When an O atom (bonded to 1 In, 1 Ga and 2 Zn; 3.99 Å from the defect) at interstitial H (charge -1; as a hydroxyl; nearest metals Ga at 2.4 Å, Zn at 2.5 Å, Ga at 3.1 Å, Ga at 3.6 Å and Zn at 3.6 Å) in a-InGaZnO4 at a low density of 5.24 g/cm³ is calculated with r2SCAN meta-GGA (remark: not checked against measurements; a learned potential made the glass; it may ionize in a larger cell; metals trap two of the electrons, and in HSE06 such forms are almost never as stable as charge +1; includes a lasting rearrangement of the glass; without the cell's charged background, about 0.2 eV higher per unit of positive charge; with the core hole its sign may differ), the initial-state O 1s binding-energy shift (relative to its element's mean in the defect-free film) is -0.42 eV and the initial-state O 1s binding-energy shift (relative to the same atom without the defect) is -0.31 eV.

When an ordered alloy with Be substituting for 1 of 8 Ga atoms in gallium(III) arsenide (GaAs) (F-43m) (charge-neutral Ga7BeAs8 cell with F-43m symmetry, sheared on the (111) plane in the [11-2] direction, remaining stresses relaxed to zero) is calculated with RPBE, the true shear stress (at 1.4% shear strain) is 0.39 GPa, the true shear stress (at 3.5% shear strain) is 0.94 GPa, the true shear stress (at 7% shear strain) is 1.81 GPa, the true shear stress (at 10.5% shear strain) is 2.63 GPa, the true shear stress (at 14% shear strain) is 3.34 GPa and the true shear stress (at 17.5% shear strain) is 3.94 GPa.